DFT results

When HoFeCo (Imma, no. 74) is calculated with r²SCAN, the density is 9.87 g/cm³, the formation energy ΔEcp relative to the most competing phases is 12 meV/atom and the density of states at the Fermi energy is 0.50 per eV per atom.

When Er2CuCd (P4/mmm, no. 123) is calculated with r²SCAN, the density is 9.49 g/cm³, the formation energy ΔEcp relative to the most competing phases is 5 meV/atom and the density of states at the Fermi energy is 0.57 per eV per atom.

We ran r²SCAN on oP10-chromium tetraboride and found that its density is 4.33 g/cm³, its formation energy ΔEcp relative to the most competing phases is -59 meV/atom, its cohesive energy of the solid is 5.90 eV atom⁻¹ and its density of states at the Fermi energy is 0.07 per eV per atom. In the lab, it shows a density of 4.25 g/cm³ (orthorhombic).

When SrCa2CdO4 (Cmmm, no. 65) is calculated with r²SCAN, the density is 4.97 g/cm³, the formation energy ΔEcp relative to the most competing phases is 33 meV/atom and the cohesive energy of the solid is 4.94 eV atom⁻¹.